Within PBEsol on r²SCAN+rVV10 geometries, a free-standing (110) film of 8 cation layers cut from polar orthorhombic (Pca21) ZrO2 (polar axis c, with 3 NH3 taken up on each face per 37 Å² cell) (remark: not checked against measurements) is found to have a surface formation energy (mean of both faces, relative to the crystal and free NH3 at 0 K) of 0.19 J m⁻², an E_form from bulk monoclinic P21/c and free molecular NH3 at 0 K of 108.4 meV per cation, an E_rel of the parent crystal (reference: bulk monoclinic P21/c) of 52.3 meV per cation and a ΔE_ads per NH3 vs. the bare slab (exothermic if negative) of -1.031 eV.
a free-standing (101) film of 7 cation layers cut from non-polar orthorhombic (Pbcn) Hf0.5Zr0.5O2 (indexed on a 4.9 × 5.7 × 5.2 Å cell, Hf and Zr in alternate planes, bare) was studied in r²SCAN+rVV10 (remark: not checked against measurements), where its surface formation energy (mean of both faces) equals 1.81 J m⁻², its energy above the bulk monoclinic (P21/c) polymorph equals 792.3 meV per cation, its E_rel of the parent crystal (reference: bulk monoclinic P21/c) equals 131.9 meV per cation and its magnitude of the vacuum-level step across the film equals 0.00 eV.
a free-standing (011) film of 3 cation layers cut from monoclinic (P21/c) HfO2 (bare) was studied in PBEsol on r²SCAN+rVV10 geometries (remark: not checked against measurements), where its surface formation energy (mean of both faces) equals 1.74 J m⁻², its energy above the bulk monoclinic (P21/c) polymorph equals 1350.4 meV per cation and its magnitude of the vacuum-level step across the film equals 0.60 eV.
Within r²SCAN+rVV10, a substrate-free brookite-type TiO2 film ((010) orientation, 3 cation layers) (hkl relative to a 9.2 Å × 5.4 Å × 5.1 Å cell, unpassivated) (remark: not checked against measurements) is found to have a surface formation energy (mean of both faces) of 1.24 J m⁻² and a magnitude of the vacuum-level step across the film of 0.00 eV.